[GGA-PBEsol] intermetallic MnFeAl4 (space group P4/mmm, No. 123), (101) slab, 5.6 Å thick film (remark: doubtful): mean distance to the closest neighbouring atom = 2.527 Å, film thickness measured between the outermost atomic centers = 4.857 Å, separation of the closest pair of atoms = 2.464 Å
[HISS] Pb7Se6Te (space group C2/m, No. 12), (100) slab, 13.6 Å thick film: theoretical electronic band gap = 1.45 eV
[GGA-PBEsol] DyNbO4 (space group C2/c), (010) surface, 5.5 Å film: maximum atom-resolved spin moment = 4.795 μB
[optPBE-vdW] NbZrO4F (space group P222_1, No. 17), Cl at the O position (next to 1 Nb), site fraction 1/16 (remark: doubtful: it includes the strain energy of another functional's geometry): energy of substitution = 2.58 eV